First-principles data

ZrNbC2 [R-3m], Sc substituting for Zr, 14.3% Sc; DFT (r2SCAN); lattice parameter along the a axis 3.234 Å; c lattice constant 15.95 Å; average distance from the dopant site to its 6 nearest neighbors 2.329 Å; atomic volume change ΔΩ/Ω$_{0}$ -0.348 %